{"compound": "ZrHfTi2O8", "space_group": "P-1", "system": "-2% biaxial strain in the (001) plane", "method": "DFT (PBE)", "hole effective mass (harmonic mean over directions) [m0]": 2.378, "strain energy per atom [meV/atom]": 10.57, "mean in-plane stress σ_∥ (positive = tensile) [GPa]": -7.097}
{"compound": "ordered Ga0.5Al0.5N", "space_group": "Pmn2_1", "system": "+3% biaxial strain in the (100) plane, other dimensions held", "method": "PW91", "hole effective mass (harmonic mean over directions) [m0]": 0.550}
{"compound": "chalcostibite-type copper antimony diselenide", "system": "+3% biaxial strain in the (001) plane", "method": "DFT (PBE)", "hole effective mass (harmonic mean over directions) [m0]": 1.694, "strain energy per atom [meV/atom]": 8.017, "mean in-plane stress σ_∥ (positive = tensile) [GPa]": 1.725}
{"compound": "rutile TiO2", "space_group": "P42/mnm", "system": "+1.5% shear strain between [100] and [001]", "experiment": "unstrained TiO2 (anatase, I41/amd): hole mass = 0.8 m_e", "method": "mBJ", "hole effective mass (harmonic mean over directions) [m0]": 2.561}
{"compound": "ordered In0.75Ga0.25Se", "space_group": "P3m1", "method": "PBE+D3(BJ)", "remark": "doubtful: the gap is so narrow that the bands may be inverted", "hole effective mass (harmonic mean over directions) [m0]": 0.106}
{"compound": "HfNb2GeO8", "space_group": "Cm", "method": "AM05", "remark": "doubtful", "hole effective mass (harmonic mean over directions) [m0]": 2.525}
{"compound": "MgCdPI", "space_group": "P3m1", "method": "PBE+D3(BJ)", "remark": "doubtful", "hole effective mass (harmonic mean over directions) [m0]": 0.135}
{"compound": "GaAl5P3As3", "space_group": "P3m1", "system": "+1% biaxial strain in the (0001) plane", "method": "DFT (r2SCAN)", "hole effective mass (harmonic mean over directions) [m0]": 0.307, "strain energy per atom [meV/atom]": 2.474, "mean in-plane stress σ_∥ (positive = tensile) [GPa]": 1.803}
{"compound": "ordered In0.6Al0.4P", "space_group": "R3m", "method": "PBE+D3(BJ)", "hole effective mass (harmonic mean over directions) [m0]": 0.223}
{"compound": "barium monoxide", "space_group": "P4/nmm", "method": "rev-vdW-DF2", "remark": "doubtful", "hole effective mass (harmonic mean over directions) [m0]": 1.642}
{"compound": "Sr2HfTiO6", "space_group": "Pmm2", "system": "+2.4% biaxial strain in the (001) plane", "method": "DFT (PBEsol)", "remark": "doubtful", "hole effective mass (harmonic mean over directions) [m0]": 1.450}
{"compound": "calcite-type gallium borate", "method": "DFT (r2SCAN)", "remark": "doubtful", "hole effective mass (harmonic mean over directions) [m0]": 1.419}